| crystal | method | remark | metal–substrate distance [Å] |
|---|---|---|---|
| WO$_3$($\bar{1}$01) with a Ni(001) overlayer | r2SCAN+rVV10 | - | 1.46 |
| Al3Sc(111) on V2O5(001) (shcherbinaite structure) | r2SCAN+rVV10 | the interface didn't stay intact | 0.12 |